{"formula": "Nb2TaTiSi2", "sg": "Immm, No. 71", "xc": "HSE06", "remark": "doubtful: the cell and its end members may not have kept one structure", "enthalpy of mixing ΔH_mix from the I4/mmm end members NbTiSi and NbTaSi [meV/atom]": -14.39}